Calculated properties

Cs2Sn2O3 [R-3m, rhombohedral]
functional: mBJ
mBJ-calculated energy gap Eg: 1.84 eV

Ba3Th3Sb2As4 [P-3m1, trigonal]
functional: mBJ
mBJ-calculated energy gap Eg: 0.37 eV